transition-state theory on rev-vdW-DF2//r2SCAN+rVV10 run on bare W(110) slab, reaction Hf(OtBu)4 → C16H35HfO4* + H* (by C-H scission; Hf(OtBu)4 = tetrakis(tert-butoxo)hafnium) at a full inhibitor layer of acetylacetone (enol) (bound by Hacac → C5H7O2* + ½ H2; 2.7 per nm²), 10 Pa gas pressure, 1.48 nm² cell (remark: not checked against measurements; with estimated vibrations) finished: Arrhenius activation energy for reaction from the adsorbed state (250 °C) = 2.53 eV, log10 of the surface reaction rate constant relative to the adsorbed state, k in s⁻¹, T = 250 °C = -14.6, log10 of the backward rate constant (s⁻¹) at 250 °C = 12.4, log10 of the reaction probability per surface collision at 250 °C = -29.8
transition-state theory on rev-vdW-DF2//r2SCAN+rVV10 run on amorphous HfO₂ film surface with an areal OH density of 6.7/nm², reaction O-H* + Hf(NMe2)4 → O-Hf(NMe2)3* + HNMe2 (Hf(NMe2)4 = tetrakis(dimethylamido)hafnium) at a full inhibitor layer of methanesulfonic acid (bound by MeSO3H + OH* → CH3SO3* + H2O; 4.2 per nm²), 10 Pa gas pressure, 1.19 nm² cell (remark: not checked against measurements; a surface atom is drawn up, over an unknown barrier; from a constrained structure, not a true saddle; one patch of a glass that a learned potential made; the top may be a constrained point on the way into the layer; with estimated vibrations) finished: Arrhenius activation energy for reaction from the adsorbed state (250 °C) = 1.32 eV, log10 of the surface reaction rate constant relative to the adsorbed state, k in s⁻¹, T = 250 °C = 0.4, log10 of the reaction probability per surface collision at 250 °C = -19.0
transition-state theory on r2SCAN+rVV10 run on bare Ru(0001) slab, reaction AlEt3 → AlEt2* + Et* (AlEt3 = triethylaluminium) at a full inhibitor layer of aniline (bound by aniline → C6H6N* + ½ H2; 1.9 per nm²), 10 Pa gas pressure, 1.57 nm² cell (remark: not checked against measurements; from a constrained structure, not a true saddle; with estimated vibrations) finished: Arrhenius activation energy for reaction from the adsorbed state (250 °C) = 0.59 eV, log10 of the first-order pre-exponential factor for reaction of the adsorbed species in s⁻¹ at 250 °C = 13.0, log10 of the surface reaction rate constant relative to the adsorbed state, k in s⁻¹, T = 250 °C = 7.4, log10 of the backward rate constant (s⁻¹) at 250 °C = -0.2, log10 of the reaction probability per surface collision at 250 °C = 0.0
transition-state theory on HSE06-D3(BJ)//r2SCAN+rVV10 run on amorphous Al₂O₃ film surface with an areal OH density of 7.2/nm², reaction [C4H9O3P]H* + Ru(EtCp)2 → [C4H9O3P]Ru(EtCp)* + EtCpH (Ru(EtCp)2 = bis(ethylcyclopentadienyl)ruthenium) at a full inhibitor layer of butylphosphonic acid (bound by BuPO3H2 + OH* → PC4H10O3* + H2O; 5.4 per nm²), less one molecule per cell,, 10 Pa gas pressure, 1.11 nm² cell (remark: not checked against measurements; one patch of a glass that a learned potential made; the reference layer relaxed to a lower form; the slab has a lower form; with estimated vibrations) finished: Arrhenius activation energy for reaction from the adsorbed state (250 °C) = 2.54 eV, log10 of the surface reaction rate constant relative to the adsorbed state, k in s⁻¹, T = 250 °C = -12.6, log10 of the backward rate constant (s⁻¹) at 250 °C = 6.3, Arrhenius desorption energy E_des of the gaseous product, T = 250 °C = 0.41 eV, common logarithm of k_des in s⁻¹ for the volatile product at 250 °C = 13.0, log10 of the reaction probability per surface collision at 250 °C = -24.1
transition-state theory on rev-vdW-DF2//r2SCAN+rVV10 run on amorphous Ta2O5 with 4.7 OH per nm², reaction MoCl5 → MoCl4* + Cl* at a full inhibitor layer of (dimethylamino)trimethylsilane (bound by SiMe3(NMe2) + H* → SiC3H9* + C2H7N; 3.9 per nm²), less one molecule per cell,, 1.27 nm² cell, gas at 10 Pa (remark: not checked against measurements; a higher saddle may lie on the way; an unconfirmed saddle; one patch of a glass that a learned potential made; the slab has a lower form; with estimated vibrations) finished: Arrhenius activation energy for reaction from the adsorbed state (400 °C) = 0.81 eV, log10 of the surface reaction rate constant relative to the adsorbed state, k in s⁻¹, T = 400 °C = 6.8, log₁₀ of the forward reaction rate per surface site (s⁻¹) at 400 °C, back reaction ignored = -3.5
transition-state theory on rev-vdW-DF2//r2SCAN+rVV10 run on dried amorphous SiO2, with strained, exposed Si and 1.4 free OH per nm², reaction B2H6 → B2H5* + H* (in which further bonds part too, opening one of the surface's Si-O bonds), 1.45 nm² cell, gas at 10 Pa (remark: this method missed its lab check on sticking probabilities; one patch of a glass that a learned potential made; the slab has a lower form) finished: Arrhenius activation energy for reaction from the adsorbed state (250 °C) = 0.56 eV, log10 of the surface reaction rate constant relative to the adsorbed state, k in s⁻¹, T = 250 °C = 5.8, log₁₀ of the forward reaction rate per surface site (s⁻¹) at 250 °C, back reaction ignored = -1.2
transition-state theory on optB88-vdW//r2SCAN+rVV10 run on amorphous TiO₂ film surface with an areal OH density of 4.1/nm², reaction O-H* + Ru(EtCp)2 → O-Ru(EtCp)* + EtCpH (Ru(EtCp)2 = bis(ethylcyclopentadienyl)ruthenium) at a full inhibitor layer of (dimethylamino)trimethylsilane (bound by SiMe3(NMe2) + H* → SiC3H9* + C2H7N; 3.4 per nm²), less one molecule per cell,, 10 Pa gas pressure, 1.46 nm² cell (remark: not checked against measurements; one patch of a glass that a learned potential made; with estimated vibrations) finished: Arrhenius activation energy for reaction from the adsorbed state (250 °C) = 1.93 eV, log10 of the surface reaction rate constant relative to the adsorbed state, k in s⁻¹, T = 250 °C = -5.9, log10 of the backward rate constant (s⁻¹) at 250 °C = 3.5, Arrhenius desorption energy E_des of the gaseous product, T = 250 °C = 1.37 eV, common logarithm of k_des in s⁻¹ for the volatile product at 250 °C = 5.1, log10 of the reaction probability per surface collision at 250 °C = -13.5
transition-state theory on rev-vdW-DF2//r2SCAN+rVV10 run on amorphous Si₃N₄, surface groups: 4.3 NH₂/nm² + 4.3 NH/nm², reaction [C2H3O2]* + Hf(MeCp)2Me2 → Me* + [C2H3O2]Hf(MeCp)2Me (Hf(MeCp)2Me2 = dimethylbis(methylcyclopentadienyl)hafnium) at a full inhibitor layer of acetic acid (bound by AcOH + NH2* → C2H3O2* + NH3; 4.3 per nm²), 10 Pa gas pressure, 1.16 nm² cell (remark: not checked against measurements; an unconfirmed saddle; its edge-sharing tetrahedra may be unusually reactive; one patch of a glass that a learned potential made; the slab has a lower form; with estimated vibrations) finished: Arrhenius activation energy for reaction from the adsorbed state (250 °C) = 2.47 eV, log10 of the surface reaction rate constant relative to the adsorbed state, k in s⁻¹, T = 250 °C = -12.6, log10 of the backward rate constant (s⁻¹) at 250 °C = -18.0, log10 of the reaction probability per surface collision at 250 °C = -24.0